r2SCAN ΔSCF on r2SCAN+rVV10 geometries run on amorphous Al2O3 with a surface fluorine density of 7.2 nm⁻², N atom (bonded to 2 C and Si, and to Al of the surface; N-C 1.49 Å, N-Si 1.79 Å, N-surface Al 2.22 Å) of intact adsorbed SiMe2(NMe2)2, at a coverage of 0.90/nm² (remark: not checked against measurements; one small patch, and a learned potential made the glass; the surface is metastable, as it has a lower form) finished: core-level N 1s binding-energy shift (relative to N bonded to 2 C and Si in gaseous SiMe2(NMe2)2) = 2.62 eV, initial-state part of the N 1s shift (relative to N bonded to 2 C and Si in gaseous SiMe2(NMe2)2) = 3.49 eV, final-state (screening) part of the N 1s shift (relative to N bonded to 2 C and Si in gaseous SiMe2(NMe2)2) = -0.87 eV
HSE06 ΔSCF run on Al2SiO5 film on the GaN(0001) substrate, N atom (bonded to 1 Si at 1.71 Å and 3 Ga at 2.00 to 2.13 Å; bonded to the added Si; 1.5 Å into the GaN from the interface at the Ga face (0001) of GaN) at a Ga dangling bond (backed by three N) with Si in place of the Ga (charge +2; 1.4 Å into the GaN from the interface at the Ga face (0001) of GaN) in a stack (remark: atoms' shifts narrowly missed their lab check; one small model of the interface) finished: core-level N 1s binding-energy shift (relative to the mean line inside the GaN without the defect) = 1.95 eV
PBEsol ΔSCF on r2SCAN+rVV10 geometries run on adsorbate-free β-Si3N4(0001), N atom (in C10H29N5Ta; bonded to 2 C and Ta, and to Si of the surface; N-C 1.48 to 1.49 Å, N-Ta 2.58 Å, N-surface Si 1.80 Å) of reacted Ta(NMe2)5 (split into C8H23N4Ta (on N and Si), H (on N) and C2H6N (on Si)), at a coverage of 0.67/nm² (remark: not checked against measurements; the surface is metastable, as it has a lower form; other products may be lower) finished: core-level N 1s binding-energy shift (relative to N bonded to 2 C and Ta in gaseous Ta(NMe2)5, a mean over 5 such atoms) = 1.95 eV
PBEsol ΔSCF on r2SCAN geometries run on hexagonal GaN, In_Ga–H_i, charge +1, atom: N with 1 H at 1.03 Å, 3 Ga at 2.04 to 2.05 Å and 1 In at 2.23 Å, 1.0 Å from the defect (remark: such values missed their lab check) finished: core-level N 1s binding-energy shift (relative to the perfect crystal) = 1.39 eV
HSE06 ΔSCF on r2SCAN+rVV10 geometries run on hydroxylated monoclinic HfO2(-111) surface (2.3 terminal OH/nm², 2.3 bridging OH/nm²), N atom (in C4H13N2OSn; bonded to 2 C and Sn, and to Hf of the surface) of the adsorbed product of the step O-Sn(NMe2)3* + H2O → O-Sn(NMe2)2(OH)* + HNMe2 (earlier: Sn(NMe2)4 binds at O-H and loses NMe2 as HNMe2), at a coverage of 0.76/nm² (remark: not checked against measurements; the product may have lower forms) finished: core-level N 1s binding-energy shift (relative to N bonded to 2 C and Sn in gaseous Sn(NMe2)4) = 0.16 eV
PBEsol ΔSCF on r2SCAN+rVV10 geometries run on (101)-oriented α-cristobalite SiO2 with a single-silanol surface concentration of 4.9 × 10¹⁴ cm⁻², N atom (in C7H17HfN2O2; bonded to 2 C and Hf; one of 2 alike) of the adsorbed product of the step O-Hf(NEtMe)3* + HCOOH → O-Hf(NEtMe)2(O2CH)* + HNEtMe (earlier: Hf(NEtMe)4 binds at O-H and loses NEtMe as HNEtMe), at a coverage of 0.61/nm² (remark: not checked against measurements; the product may have lower forms) finished: core-level N 1s binding-energy shift (relative to N bonded to 2 C and Hf in gaseous Hf(NEtMe)4) = 0.54 eV
RPBE ΔSCF on r2SCAN+rVV10 geometries run on Ru(0001) with one fcc-bound H atom per top-layer Ru atom, N atom (in C16H41HfN4, which has no bond to the surface; bonded to H, 2 C and Hf) of reacted Hf(NEt2)4 (turned into C16H41HfN4 (with H from the slab, with no bond to the surface)), at a coverage of 0.63/nm² (remark: not checked against measurements; other products may be lower; the hole is probably overscreened in this small cell) finished: core-level N 1s binding-energy shift (relative to N bonded to 2 C and Hf in gaseous Hf(NEt2)4, after adding the adsorbate-free surface's work function) = 3.18 eV
PBEsol ΔSCF on HSE06 geometries run on SiO2/Si3N4 interface, N atom (bonded to 3 Si at 1.66 to 1.93 Å; 3.6 Å from the defect's centre; 4.0 Å into the amorphous Si3N4 from the other interface) at a Si dangling bond (backed by three N) with Sb in place of the Si (charge -2; 6.5 Å into the amorphous Si3N4 from the interface) in a stack (remark: atoms' shifts narrowly missed their lab check; one small model of the interface; the defect has rebonded away from its first site) finished: core-level N 1s binding-energy shift (relative to the same atom without the defect) = -2.47 eV, initial-state part of the N 1s shift (relative to the same atom without the defect) = -2.41 eV, final-state (screening) part of the N 1s shift (relative to the same atom without the defect) = -0.06 eV
PBEsol ΔSCF on r2SCAN+rVV10 geometries run on InAs(110) (clean surface), N atom (in H3N2; bonded to 2 H and N, and to In of the surface) of the adsorbed product of the step N2H4 → NHNH2* + H* (N2H4 dissociates at a bond to H), at a coverage of 0.64/nm² (remark: not checked against measurements; the product may have lower forms) finished: core-level N 1s binding-energy shift (relative to N bonded to 2 H and N in gaseous N2H4) = -1.21 eV
r2SCAN ΔSCF on HSE06 geometries run on nitrided SiO2 on the (0001) and (000-1) faces of 4H-SiC, N atom (bonded to 4 Si at 1.80 to 1.92 Å; 4.2 Å from the defect's centre; 1.0 Å into the amorphous SiO2 from the interface at the Si face (0001) of 4H-SiC) at an O vacancy (charge +2; 3.9 Å into the amorphous SiO2 from the interface at the Si face (0001) of 4H-SiC) in a stack (remark: atoms' shifts narrowly missed their lab check; one small model of the interface; not converged with the cell's size) finished: core-level N 1s binding-energy shift (relative to the same atom without the defect) = 2.34 eV
HSE06 ΔSCF run on Si4O5N2 on (001)-oriented Si, N atom (bonded to 3 Si at 1.74 to 1.85 Å; 3.0 Å from the defect's centre; 2.0 Å into the amorphous Si4O5N2 from the interface) at an N vacancy (charge +1; 1.6 Å into the amorphous Si4O5N2 from the interface) in a stack (remark: atoms' shifts narrowly missed their lab check; one small model of the interface) finished: core-level N 1s binding-energy shift (relative to the same atom without the defect) = 0.22 eV
HSE06 ΔSCF run on Si3N4 on (001)-oriented Si, N atom (bonded to 3 Si at 1.76 to 1.82 Å; 3.6 Å from the defect's centre; 0.3 Å into the amorphous Si3N4 from the interface) at an N vacancy with added H (charge 0; 0.3 Å into the amorphous Si3N4 from the interface) in a stack (remark: atoms' shifts narrowly missed their lab check; one small model of the interface; atoms move off their sites) finished: core-level N 1s binding-energy shift (relative to the mean line inside the amorphous Si3N4 without the defect) = 0.09 eV
RPBE ΔSCF on r2SCAN+rVV10 geometries run on Ir(111), with a quarter layer of O in fcc hollows (2×2), N atom (bonded to O and Co, and to Ir of the surface) of intact adsorbed Co(CO)3(NO), coverage 0.98 per nm² (remark: not checked against measurements; partly dissociated, with a bond stretched by over 18%; at best metastable, as a reacted form is lower) finished: core-level N 1s binding-energy shift (relative to N bonded to O and Co in gaseous Co(CO)3(NO), after adding the adsorbate-free surface's work function) = -2.97 eV
PBEsol ΔSCF on r2SCAN+rVV10 geometries run on InP(110) (clean surface), N atom (in H3N2; bonded to H and N, and to In of the surface) of the adsorbed product of the step N2H4 → NHNH2* + H* (N2H4 dissociates at a bond to H), at a coverage of 0.68/nm² (remark: not checked against measurements; the product may have lower forms) finished: core-level N 1s binding-energy shift (relative to N bonded to 2 H and N in gaseous N2H4) = -3.22 eV
HSE06 ΔSCF on r2SCAN+rVV10 geometries run on Si0.5Ge0.5(100) with OH and H coadsorbed at the Si and Ge sites, respectively, of every dimer, on alternate sides of the row, N atom (in C6H18N3Ti; bonded to 2 C and Ti; one of 3 alike) of the adsorbed product of the step O-H* + Ti(NMe2)4 → O-Ti(NMe2)3* + HNMe2, at a coverage of 0.82/nm² (remark: not checked against measurements; one random arrangement of the alloy; the product may have lower forms) finished: core-level N 1s binding-energy shift (relative to N bonded to 2 C and Ti in gaseous Ti(NMe2)4) = -0.48 eV
RPBE ΔSCF on r2SCAN+rVV10 geometries run on bare Pt(111) slab, N atom (in C6H18HfN3; bonded to 2 C and Hf; one of 2 alike) of the adsorbed product of the step Hf(NMe2)4 → Hf(NMe2)3* + NMe2*, at a coverage of 0.94/nm² (remark: not checked against measurements; the program warned about the relaxation's electronic state; the product may have lower forms) finished: core-level N 1s binding-energy shift (relative to N bonded to 2 C and Hf in gaseous Hf(NMe2)4, after adding the adsorbate-free surface's work function) = 0.19 eV